DFT results

PBE0-D3(BJ) on r2SCAN+rVV10 geometries run on amorphous ZrO2, reaction Zr-O + NH3 → Zr-NH2 + H-O of one molecule with one Zr-O bond, at one 2.02 Å bond picked for a low transition state, with the attacked Zr bonded to 6 O, and the leaving O to 3 Zr at angles of 130° and 132° to the bond (remark: a learned potential made the glass) finished: calculated Γ-point band gap of the cell before the molecule is introduced = 6.01 eV, calculated supercell band gap at Γ with the unreacted molecule nearby = 5.86 eV
PBE0-D3(BJ) on r2SCAN+rVV10 geometries run on FSG (SiOF) with 7 at.% F (modeled as Si36F8O68), reaction Si-O + NH3 → Si-NH2 + H-O of one molecule with one Si-O bond, for cleavage of one 1.63 Å bond chosen for its low transition- and final-state energies, with attack on Si bound to 4 O and the leaving O bridging 2 Si at 123° (remark: the glass is a bond-switching model) finished: calculated Γ-point band gap of the cell before the molecule is introduced = 8.41 eV, calculated supercell band gap at Γ with the unreacted molecule nearby = 7.93 eV, calculated HOMO–LUMO gap of the transition-state cell at Γ = 7.19 eV, calculated band gap Eg of the simulation cell (Γ point, product) = 7.56 eV